{"formula": "rhombohedral B2O3", "sg": "R3", "xc": "r²SCAN", "optical dielectric constant calculated with r2SCAN": 1.66}
{"formula": "hexagonal SrThF6", "sg": "P-6", "xc": "r²SCAN", "optical dielectric constant calculated with r2SCAN": 2.25}
{"formula": "BeV2SiO8", "sg": "C2", "xc": "r²SCAN", "optical dielectric constant calculated with r2SCAN": 2.75}
{"formula": "cubic KAg3TiS4", "sg": "P-43m", "xc": "r²SCAN", "optical dielectric constant calculated with r2SCAN": 4.81}
{"formula": "tetragonal BaSr4O5", "sg": "I4/m", "xc": "r²SCAN", "optical dielectric constant calculated with r2SCAN": 3.62}
{"formula": "Rb2TiSb2S6", "sg": "P-1", "xc": "r²SCAN", "optical dielectric constant calculated with r2SCAN": 9.95}
{"formula": "triclinic Lu2B4O8(C2O4)", "sg": "P-1", "xc": "r²SCAN", "optical dielectric constant calculated with r2SCAN": 2.81}
{"formula": "orthorhombic KAlICl3", "sg": "P212121", "xc": "r²SCAN", "optical dielectric constant calculated with r2SCAN": 2.57}
{"formula": "monoclinic Li5Cu3S4", "sg": "Pm", "xc": "r²SCAN", "optical dielectric constant calculated with r2SCAN": 6.27}
{"formula": "rhombohedral Ba2P2S6", "sg": "R-3m", "xc": "r²SCAN", "optical dielectric constant calculated with r2SCAN": 4.96}
{"formula": "hexagonal K3P", "sg": "P63/mmc", "xc": "r²SCAN", "optical dielectric constant calculated with r2SCAN": 5.79}
{"formula": "chalcopyrite AgAlSe2", "xc": "r²SCAN", "optical dielectric constant calculated with r2SCAN": 6.16}
{"formula": "rhombohedral Li2WO4", "sg": "R-3", "xc": "r²SCAN", "optical dielectric constant calculated with r2SCAN": 2.66}
{"formula": "trigonal Cs2Mg(TeO3)2", "sg": "P-3m1", "xc": "r²SCAN", "optical dielectric constant calculated with r2SCAN": 3.17}
{"formula": "cubic RbYMgF6", "sg": "F-43m", "xc": "r²SCAN", "optical dielectric constant calculated with r2SCAN": 2.02}
{"formula": "BiZn2O2(PO4)", "sg": "Pnma", "xc": "r²SCAN", "optical dielectric constant calculated with r2SCAN": 3.79}